Calculated properties

- rhombohedral gold copper germanide Au$_{2}$CuGe$_{4}$ (No. 166): BEEF-vdW enthalpy of formation 0.13 eV atom⁻¹
- trigonal Zn$_{6}$S$_{5}$Se (No. 157): PET-OMat-S (machine-learned potential) enthalpy of formation -0.80 eV atom⁻¹